Sc2PN (P4/mmm); PET-OMat-S (machine-learned potential) (remark: doubtful: the cell and its end members may not have kept one structure); ΔE_mix vs. Fm-3m ScN and Fm-3m ScP: 396.1 meV atom⁻¹